Calculated properties

r²SCAN+rVV10 run on NiAl(110) with 4.3 F per nm² on its terrace, etch step *NiF + *F → NiF2(g) (the Ni is an adatom, and takes F from the terrace), 0.92 nm² supercell finished: Ni-F distance at the transition state (a bond that the reaction forms) = 2.58 Å, Ni-F distance at the transition state (a bond that the reaction breaks) = 3.42 Å, lower bound on the transition state's imaginary frequency = 33 cm-1
rev-vdW-DF2 run on elementary step Al(CH3)3F* + * → Al(CH3)2F* + CH3* on Ru(0001) (remark: this method missed its lab check; a bond is so stretched that an adsorbate may be little more than its pieces; a pose with a barely broken bond is lower; a reactant or product has no intact minimum) finished: activation barrier from the adsorbed reactant = 0.04 eV
HSE06-D3(BJ)//r²SCAN+rVV10 with a ωB97M-V cluster correction run on Si(110), with one H on each top Si atom, etch step (*Si)(*SiH)2SiH + H2O(g) → (*Si)(*SiH)2Si(OH) + H2(g) (H2O replacing H), 1.25 nm² cell (remark: not checked against measurements) finished: adsorption energy before reaction (negative if bound) = -0.12 eV, reaction energy (from the separated reactants to the separated products) = -0.55 eV, reaction energy (from the separated reactants to the adsorbed products, before desorption) = -0.60 eV, desorption energy of the gaseous product = 0.05 eV
r²SCAN run on D022 VNi3, structure optimized with r2SCAN finished: mean Fermi velocity = 3.74 ×10⁵ m/s
transition-state theory on r²SCAN+rVV10 run on clean W(110), reaction HfCl4 → HfCl3* + Cl* at a full inhibitor layer of acetic acid (bound by AcOH → C2H3O2* + ½ H2; 7.4 per nm²), 1.48 nm² surface unit cell, gas-phase pressure of 10 Pa (remark: not checked against measurements; from a constrained structure, not a true saddle; the inhibitors move aside, over an unknown barrier; the top may be a constrained point on the way into the layer; with estimated vibrations) finished: Arrhenius activation energy of the reaction from the adsorbed state (250 °C) = 1.69 eV, log10 of the prefactor of the reaction from the adsorbed state in s⁻¹ (250 °C) = 13.1, log10 of the rate constant of the reaction from the adsorbed state in s⁻¹ (250 °C) = -3.2, log10 of the reverse rate constant in s⁻¹ (250 °C) = 8.7, log10 of the forward rate per site in s⁻¹, ignoring the reverse reaction (250 °C) = -8.1
r²SCAN run on Ga-doped wurtzite Al0.67Sc0.33N with Ga on 8.33% of cation sites, (0001) thin film, 0% epitaxial strain, one Al28Sc16Ga4N48 SQS supercell, lowest unconstrained path found for ferroelectric switching of 48 f.u. (remark: not checked against measurements) finished: switching barrier = 64.9 meV per formula unit
r²SCAN run on m-HfO2, complex formed by an interstitial H atom and Si at the Hf position, charge -1, C1 symmetry, atom: the defect's Si, with 1 H and 3 O as neighbours finished: single-atom (Einstein) wavenumber (stiffest axis, with all other atoms held) = 702 cm-1, single-atom (Einstein) wavenumber (middle axis, with all other atoms held) = 638 cm-1, single-atom (Einstein) wavenumber (softest axis, with all other atoms held) = 573 cm-1
ωB97M-V//ωB97X-D3(BJ) run on gas-phase reaction SiCl(CH3)3 + cyclo[NHSiH2NHSiH2] → Si(CH3)3(NHSiH2NHSiH2Cl), second reactant: a molecular model of a silazane ring of two Si; surface modeled: silicon nitride finished: Eckart tunneling factor at the highest transition state (100 °C) = 1, Eckart tunneling factor at the highest transition state (200 °C) = 1, Eckart tunneling factor at the highest transition state (300 °C) = 1, Eckart tunneling factor at the highest transition state (400 °C) = 1
optB88-vdW//rev-vdW-DF2 run on the reaction SiCl3* → SiCl2* + Cl* on Si-terminated TaSi2(10-12) (remark: the same calculation in rev-vdW-DF2 missed its lab check) finished: activation barrier from the adsorbed reactant = 0.28 eV
rev-vdW-DF2 run on bare Co(0001), ordered monolayer of the sulfonic acid C4H10O3S (R-SO3H → RSO3* + ½ H2, R = butyl), 4.76 molecules per nm², 1 per cell finished: number of gauche bonds in the tails = 0 per cell, mean number of bonds to the surface = 2 per molecule, mean bond length from the molecule's O to the surface's Co = 2.00 Å
r²SCAN run on Si2 Ti1 (Fddd), He diffusing interstitially, He adjacent to 4 Si and 2 Ti at the highest saddle of the three-dimensional diffusion path, with host Si shifted out of lattice positions finished: shortest He-Si distance = 2.08 Å, shortest He-Ti distance = 2.36 Å, distance of He from the nearest ideal Si site (a vacated one) = 1.26 Å, length of He's hop = 1.90 Å
PBEsol on r²SCAN geometries run on interstitial Rh in amorphous Ti47N33O20, initially placed in the largest voids and relaxed, averaged over sites (remark: the same calculation in r2SCAN missed its lab check; a learned potential made the glass; the glass settled further at some sites; some hops end in hardly any well; single hops understate the barrier to diffusion) finished: barrier of the easiest single hop = 1.21 eV, solution energy at the easiest hop's saddle (against bulk Rh) = 2.12 eV
HSE06 run on wurtzite AlN (P63mc), vacancy of N, charge +2, spin 1/2, about C3v symmetry finished: net spin on all the Al atoms = 0.72 electrons, net spin on all the N atoms = 0.28 electrons
PBEsol ΔSCF on r²SCAN+rVV10 geometries run on α-quartz SiO2(0001) surface at a geminal hydroxyl coverage of 9.7 nm⁻², surface O atom (bonded to H, and to N of the adsorbate; accepting an H bond from O, donating an H bond to O; 0.5 Å above the adsorbate-free surface's top heavy atom) beside reacted NH (turned into H2NO (with OH from the slab, on Si)), adsorbate coverage of 0.70 per nm² (remark: its lab check passed, but had no case like this; other products may be lower) finished: core-level O 1s binding energy (from the vacuum level of the adsorbate-free surface, calibrated to one measured line) = 539.26 eV, core-level O 1s binding-energy shift (relative to the substrate's own line) = 1.28 eV
rev-vdW-DF2 run on the reaction Al(N(CH3)2)Cl2* → Al(N(CH3)2)Cl* + Cl* on Al-terminated γ-TiAl(110) finished: Al-Cl distance in the transition state (breaking bond) = 3.40 Å, magnitude of the transition state's imaginary frequency (rigid slab) = 50 cm-1, net Bader charge on the adsorbate in the transition state = -1.44 e, zero-point correction to the forward barrier = -0.02 eV
PBE0-D3(BJ)//ωB97X-D3(BJ) run on gaseous Hf(OEt)3, name: triethoxohafnium (remark: not checked against measurements) finished: vertical ionization energy = 6.15 eV, adiabatic ionization energy = 5.81 eV, vertical electron affinity = 0.23 eV, adiabatic electron affinity = 0.27 eV, anion vertical detachment energy = 0.32 eV